With HSE06 ΔSCF on r²SCAN+rVV10 geometries, we obtain for a surface Zr atom (bonded to 6 O, and to Cl of the adsorbate; 1.6 Å below the adsorbate-free surface's top heavy atom; one of 2 alike) beside reacted SiHCl3 (split into Cl2HSi (on O and Zr) and Cl (on Zr)) on hydroxylated monoclinic ZrO2(-111), with 4.5 bridging OH per nm² (coverage 0.75 per nm²) (remark: its lab check passed, but had no case like this; other products may be lower; less sure for a transition metal in a compound) a core-level Zr 3d5/2 binding-energy shift (relative to the substrate's own line) of 0.17 eV.